First-principles data

Within SevenNet-0 (machine-learned potential), VB2 (vanadium diboride) (R-3m) (-0.8% [0001] uniaxial strain) (remark: without LO-TO splitting) is found to have a top zone-centre optical mode of 983 1/cm.

ScYN2 (Pmmn) was studied in GGA-PBEsol, where its VRH shear modulus G equals 138.7 GPa, its E_VRH equals 334.0 GPa, its Poisson's ratio (Voigt–Reuss–Hill average) equals 0.204, its longitudinal sound speed in the polycrystalline material equals 8.409 km s⁻¹, its aggregate shear-wave velocity V_S equals 5.130 km s⁻¹ and its θ_D from the mean sound velocity equals 722.1 K.

Within optB88-vdW, V2NSb (P6_3/mmc) is found to have a ΔE_f of -0.58 eV per atom.

MnGaGe (P4/nmm) (biaxial ε_∥ = -3.6%, (100) plane) was studied in HSE (remark: doubtful), where its elastic strain energy equals 28.38 meV per atom and its avg. in-plane stress (+ = tension) equals -7.683 GPa.